the reaction HCN* → CH* + N* on Ru(0001) precovered with 7.9 F per nm², 1.02 nm² cell; harmonic transition-state theory on RPBE//rev-vdW-DF2 (remark: the layer rearranges into a higher form than its reference, and a lower one may exist; the barrier may be too low, as DFT didn't follow the whole path); lg(k_fwd/s⁻¹) at 200 °C: 3.2; lg(k_fwd/s⁻¹) at 300 °C: 4.8; lg(k_fwd/s⁻¹) at 400 °C: 6.0; log10 of the reverse rate coefficient in s⁻¹ per surface site at 300 °C, for unit coverages of the reacting species: -5.7
reaction Mo(N(CH3)2)4* + O* → Mo(CH3NCH2)(N(CH3)2)3* + OH* on Mo(110) precovered with 4.6 O per nm², slab cell with a surface area of 1.75 nm²; harmonic transition-state theory on rev-vdW-DF2 (remark: this method missed its lab check on clean surfaces' barriers; may be too fast, as any rise to the separated fragments isn't counted); common logarithm of the rate constant of the forward reaction in s⁻¹ per site, at 200 °C and unit coverages: 0.3; common logarithm of the rate constant of the forward reaction in s⁻¹ per site, at 300 °C and unit coverages: 2.4; common logarithm of the rate constant of the forward reaction in s⁻¹ per site, at 400 °C and unit coverages: 4.0